Simulation summary

Within r2SCAN, with a core hole, Ga2ZnGeN4 [Pmn21, orthorhombic] (element: N) is found to have an average N 1s binding energy (core-hole method) of 395.78 eV and a range of N 1s core-level binding energies across sites of 0.04 eV.